Calculated properties

crystal; space group; functional; result
Rh3Ti2Ca; P4/mmm, tetragonal; r2SCAN; "interband ε2 (0.5 eV) 51; interband ε2 (0.75 eV) 46; interband ε2 (1 eV) 37; interband ε2 (1.25 eV) 28; interband ε2 (1.5 eV) 21; interband ε2 (2 eV) 16"
Sr(OH)Br·4H2O; P-1, triclinic; r²SCAN+rVV10 shifted to the HSE06 gap; "onset of direct absorption at 1 per μm 5.59 eV; theoretical onset above band gap 0.07 eV; onset of direct absorption at 10 per μm 6.40 eV; direct absorption at 589 nm 0.00 per μm; efficiency of an ideal solar cell 0.5 μm thick by direct absorption 0.0 %"
TaTiC; P3m1, trigonal; r2SCAN; "field gradient Vzz (Ti) -0.95 ×10²¹ V/m²; field gradient's asymmetry (Ti) 0.00; quadrupole coupling size (Ti) 5.70 MHz; highest NQR line (Ti) 1.22 MHz; field gradient Vzz (Ta) 3.60 ×10²¹ V/m²; field gradient's asymmetry (Ta) 0.00"
Au5Ca6Ge; Cmmm, orthorhombic; r2SCAN; "states at the Fermi level per eV per atom of its element (Ca 3d) 0.43; states at the Fermi level per eV per atom of its element (Au 5d) 0.041; states at the Fermi level per eV per atom of its element (Ge 4s) 0.022; states at the Fermi level per eV per atom of its element (Ge 4p) 0.49"